film of zircon-type HfSiO4(110) on δ-NbN(100) / r²SCAN+rVV10 (remark: this method missed its lab check) / electronic permittivity of the film along the normal: 3.67
film of trigonal GeO2(10-10) on hexagonal Ru(10-11) / r²SCAN+rVV10 (remark: this method missed its lab check) / electronic permittivity of the film along the normal: 2.99
film of hexagonal BeO(10-10) on tetragonal TiAl(001) / r²SCAN+rVV10 (remark: this method missed its lab check) / electronic permittivity of the film along the normal: 2.95